formula & system & functional & remark & shortest bond length N-Ti [Å] & longest bond length N-Ti [Å] & bond length N-W (to the adsorbate) [Å] \\
\hline
clean (100)-oriented TiN surface & surface N atom (bonded to 5 Ti, and to W of the adsorbate; level with the adsorbate-free surface's top heavy atom) beside the adsorbed product of the step WCl5 → WCl4* + Cl*, coverage 0.86 per nm² & r2SCAN+rVV10 & may be in another magnetic state; the product may have lower forms & 1.99 & 2.19 & 1.98 \\